Calculated properties

monoclinic ordered Ta0.5Nb0.5S2 (Pm) / rev-vdW-DF2 (remark: doubtful: the cells may differ in a second way, such as a distortion that only some of them made, so their differences needn't come from the stated change) / density of states within about 0.4 eV of the Fermi energy: 0.674 states/eV per atom / mixing enthalpy with respect to R3m TaS2 and R3m NbS2: -2.338 meV atom⁻¹
Cs2S (Pnma) / rev-vdW-DF2 / calculated Eg (direct): 2.016 eV
monoclinic Al25Te2P27 (Cm), close pair / r2SCAN+D3(BJ)-ATM / calculated largest spacing between adjacent energy levels near the Fermi level: 0.459 eV / calculated gap between the highest occupied and lowest unoccupied levels: 0.459 eV
PbSn5Te6 (C2/m) / DFT-HSE06 (remark: doubtful) / CBM effective mass: 0.12 mₑ
tetragonal Hf2Fe2IrRhIn2 (P-4m2) / rev-vdW-DF2 / density of states within about 0.4 eV of the Fermi energy: 0.438 states/eV per atom
FeCoTe4 (P2/m), sheet, 1 layer / HSE12 (remark: doubtful: this k-mesh is coarse for a metal) / vacuum work function: 5.08 eV
orthorhombic Ba2AgCu (Pmc21), lanthanum-for-barium substitution (next to 4 Ag and 3 Cu), 1 in 16 / DFT-HSE06 / density of states within about 0.4 eV of the Fermi energy: 0.608 states/eV per atom
Ni2Se3S (C2/m) / PBEsol+DMFT / maximum long-time d-shell magnetic moment in the paramagnetic phase: 0.089 μB / highest instantaneous on-site magnetic moment of the d electrons: 1.095 μB / quasiparticle mass enhancement factor m*/mb: 1.152
Y8Sb3Te4 (C2/m), As substituting for Sb (site 1 of 2), 1 in 6 / DFT-r2SCAN / a-axis lattice constant: 12.17 Å / b-axis length: 12.20 Å / unit cell dimension c: 8.601 Å / ⟨d⟩ from the doped site to its 6 NNs: 2.880 Å / volumetric strain based on volume per atom: -1.175 %
Ta2WGe6 (C222), Ga substituting for Ge (next to 5 Ge, 2 Ta and 3 W), 1 in 24 / DFT-HSE06 / density of states within about 0.4 eV of the Fermi energy: 0.241 states/eV per atom
(110)-oriented cubic PdCuZnAl surface (F-43m), 6.3 Å film / PET-OMat-S (machine-learned potential) / surface formation energy: 1.09 J/m2
triclinic NbSeO5 (P1), neutral vacancy on the oxygen sublattice (site 10 of 10), 28-atom cell, from the pure elements / DFT-PBEsol / defect formation enthalpy ΔHf: 0.57 eV
gamma′-TaCo3 / DFT (LDA) / density of states within about 0.4 eV of the Fermi energy: 1.156 states/eV per atom
Sc4Pt2CuZn (C2/m) / optPBE-vdW / density of states within about 0.4 eV of the Fermi energy: 0.673 states/eV per atom
(100)-oriented orthorhombic KSnBr3 surface (Cmcm), 6.4 Å film / HLE16 / calculated Eg (direct): 1.861 eV
AlB2-type MoB2, fluorine-for-boron substitution, 1 in 16 / DFT-r2SCAN / a-axis lattice constant: 3.102 Å / unit cell dimension c: 3.259 Å / ⟨d⟩ from the doped site to its 3 NNs: 2.057 Å / volumetric strain based on volume per atom: 3.666 %
(110)-oriented orthorhombic BaCaZnAs2 surface (Cmc21), 4.2 Å film / DFT-PBEsol / surface formation energy: 0.70 J/m2
Mg2Cd4HgSe7 (R3m), P substituting for Se (site 3 of 7), 1 in 28 / DFT-PBEsol (remark: doubtful: the moment doesn't fit the electron count, so bands are partly filled on this k-mesh) / calculated largest spacing between adjacent energy levels near the Fermi level: 0.235 eV / calculated gap between the highest occupied and lowest unoccupied levels: 0.000 eV
trigonal W3MoS4Se2Te2 (P3m1), neutral vacancy on the molybdenum sublattice, 48-atom cell / rVV10 (remark: doubtful: the moment doesn't fit the electron count, so bands are partly filled on this k-mesh) / calculated gap between the highest occupied and lowest unoccupied levels: 0.000 eV
tetragonal Ru6CoCuAl8 (P4/mmm) / DFT-HSE06 / density of states within about 0.4 eV of the Fermi energy: 0.326 states/eV per atom
monoclinic Ba2SiS4 (P21/m) / DFT-HSE06 / ρ: 3.735 g/cm^3 / average nearest-neighbor distance ⟨dNN⟩: 2.409 Å / a-axis lattice constant: 6.701 Å / b-axis length: 6.756 Å / unit cell dimension c: 8.916 Å / β (conventional cell): 108.3 ° [lab value: Ba2SiS4 (orthorhombic, Pnma): density 3.88 g/cm³ (direct density measurement)]
CaAs2 (Pnma), (010) surface, 7.6 Å film / DFT-PBEsol / valence band maximum below the vacuum level: 3.91 eV
rhombohedral Ba2Sr2Ca3 (R-3m), hafnium-for-calcium substitution (next to 3 Ba, 1 Ca and 4 Sr), 1 in 12 / OFR2 (remark: doubtful: it includes the strain energy of another functional's geometry) / substitution energy: 2.48 eV
ScNiAlO4 (Imma), neutral Sc vacancy, 28-atom cell / r2SCAN+rVV10 (remark: not the ground state; doubtful: the moment doesn't fit the electron count, so bands are partly filled on this k-mesh) / net spin magnetisation per cell: 10.87 μB / maximum site-projected spin moment: 1.869 μB
trigonal Hf5TiC2N4 (P-3m1), neutral vacancy on the hafnium sublattice (site 2 of 3), 36-atom cell / DFT-r2SCAN / density of states within about 0.4 eV of the Fermi energy: 0.187 states/eV per atom
(10-10)-oriented trigonal Rb2LiCrBr6 surface (P-3m1), 6.3 Å film / r2SCAN+rVV10 / conduction band minimum below the vacuum level: 3.76 eV
trigonal Al3N2As (P3m1), neutral interstitial lithium, 36-atom cell, from the pure elements / r2SCAN+SOC (remark: doubtful: it includes the strain energy of another functional's geometry) / defect formation enthalpy ΔHf: 0.37 eV
(001)-oriented monoclinic ThPo2Br2 surface (C2/m), 6.7 Å film / DFT-HSE06 / calculated Eg (direct): 1.714 eV
monoclinic Sc4Sb2PS (P2/m), neutral antimony-on-sulfur antisite defect, 32-atom cell, from the pure elements / DFT-HSE06 (remark: doubtful: it includes the strain energy of another functional's geometry) / defect formation enthalpy ΔHf: 1.98 eV
tetragonal CaPd2Au4 (I4/mmm), cadmium-for-palladium substitution, 1 in 8 / DFT-PBEsol / density of states within about 0.4 eV of the Fermi energy: 0.323 states/eV per atom
cubic CuAl7 (Fm-3m), neutral copper-on-aluminum antisite defect (next to 10 Al and 2 Cu), 64-atom cell / rev-vdW-DF2 / density of states within about 0.4 eV of the Fermi energy: 0.368 states/eV per atom
tetragonal Mg4Zn3O7 (I4/mmm), silver-for-zinc substitution (site 2 of 2), 6.67% Ag / DFT-r2SCAN / net spin magnetisation per cell: 1 μB / maximum site-projected spin moment: 0.412 μB